DFT results

bare Ge(001)-2×1 surface, reaction BH3(g) → BH2* + H* (dissociative adsorption; BH2 goes to the B atom and H to the Ge atom) at the two atoms of one dimer (bare Ge and bare B), A = 2.56 nm² per surface cell / r²SCAN+rVV10 (remark: the saddle covers only a later part of the step) / TS distance between the two B atoms that become bonded: 1.70 angstrom / d(H–Ge) at the TS (bond formed): 1.61 angstrom / d(B–H) at the TS (bond cleaved): 1.70 angstrom / lower bound on the magnitude of the imaginary frequency at the transition state: 262 cm^-1